DFT results

OH-terminated α-cristobalite SiO2(101) with 4.9 single Si-OH groups per nm², band of the O-H stretch of weakly hydrogen-bonded OH bonded to Si (2 modes per cell) at the reacting site before the step B-O-H* + HfCl4 → B-O-HfCl3* + HCl (earlier: BCl3 binds at O-H and loses Cl as HCl, then H2O replaces the grafted group's Cl with OH, releasing HCl (twice)), cell area 1.6 nm² | PBEsol (remark: not checked against measurements) | infrared intensity (per cell, field normal to the surface) 2.0 km/mol
(111) face of silicon with one OH grafted onto each outermost silicon atom, band of the Si-O stretch of OH bonded to Si (4 modes per cell) at the reacting site after the step O-H* + SiMe3(NMe2) → O-SiMe3* + HNMe2, cell area 1.2 nm² | PBEsol (remark: not checked against measurements; an idealized termination; the product may have lower forms; rough, from few k-points) | infrared intensity (per cell, summed over both in-plane directions) 37 km/mol